We ran DFT-HSE06 on the (W(Hf) + La(Hf)) complex in HZO (HfZrO4) (Pc, no. 7) (polar orthorhombic phase, Hf and Zr in alternate (001) planes, charge -1, spin 1, about C1 symmetry, nucleus: Zr with 7 O at 2.01 to 2.34 Å, 3.44 Å from the atom with the most spin) and found that its spin density integrated over the atom's Voronoi cell is 0.013 electrons, its local s-channel spin population (PAW-sphere projection) is 0.003 electrons and its atomic d spin population ρd (PAW sphere) is 0.010 electrons.

When Fe on Y's site in cubic Y2O3 (Ia-3) (charge +2, spin 3/2, on the Y site with 6 O at a mean 2.28 Å, about S6 symmetry, nucleus: Fe with 6 O at 1.94 Å, part of the defect and with the most spin) is calculated with DD-PBE0 on HSE06 geometries, the spin density integrated over the atom's Voronoi cell is 3.344 electrons.

We ran PBEsol on HSE06 geometries on the (Cl(C) + Al(Si)) complex in 4H-silicon carbide (4H polytype, charge +1, spin 1/2, on the hexagonal site of C and the hexagonal site of Si, about Cs symmetry, nucleus: Si with 3 C at 1.83 Å, 1 Cl at 2.48 Å and 3 Si at 2.62 to 2.64 Å, with the most spin) and found that its spin density integrated over the atom's Voronoi cell is 0.240 electrons.

We ran r2SCAN on HSE06 geometries on the (Nb(Hf) + N(O)) complex in monoclinic hafnium oxide (charge +1, spin 1/2, on the O site with 3 Hf at a mean 2.08 Å, about C1 symmetry, nucleus: Nb with 6 O at 1.92 to 2.20 Å and 1 N at 2.01 Å, part of the defect, 2.01 Å from the atom with the most spin) (remark: this charge is never the stable one) and found that its spin density integrated over the atom's Voronoi cell is -0.023 electrons.

When interstitial Cu in diamond cubic Si (Fd-3m) (charge 0, spin 1/2, about Td symmetry, nucleus: Si with 4 Si at 2.36 Å, 7.09 Å from the atom with the most spin, mean of 12 alike) is calculated with r2SCAN on HSE06 geometries (remark: probably depends on the cell's size), the spin density integrated over the atom's Voronoi cell is 0.004 electrons.

When B on Ga's site next to P on N's site in wurtzite GaN (P63mc) (charge +1, spin 1/2, about Cs symmetry, nucleus: P with 1 B at 2.15 Å and 3 Ga at 2.25 to 2.26 Å, part of the defect and with the most spin) is calculated with r2SCAN on HSE06 geometries (remark: this charge is never the stable one), the spin density integrated over the atom's Voronoi cell is 0.304 electrons.

When the (Mg(Si) + Ga(Si)) complex in α-quartz silica (charge 0, spin 1/2, about C1 symmetry, nucleus: Si with 4 O at 1.56 to 1.64 Å, 3.96 Å from the atom with the most spin) is calculated with DD-PBE0 on HSE06 geometries, the spin density integrated over the atom's Voronoi cell is 0.000 electrons.

We ran r2SCAN on HSE06 geometries on the point defect Ti(i) in germanium (Ge) (at the measured lattice, charge +2, spin 1, about C3v symmetry, nucleus: Ge with 4 Ge at 2.45 to 2.57 Å and 1 Ti at 2.83 Å, 2.83 Å from the atom with the most spin, mean of 3 alike) (remark: a mean over unlike nuclei or directions) and found that its spin density integrated over the atom's Voronoi cell is 0.039 electrons.

When Si on Hf's site next to Ti on Hf's site in HfSiO4 (I41/amd) (charge -1, spin 1/2, about Cs symmetry, nucleus: Si with 4 O at 1.62 to 1.63 Å, 3.41 Å from the atom with the most spin) is calculated with PBEsol on HSE06 geometries, the spin density integrated over the atom's Voronoi cell is 0.002 electrons.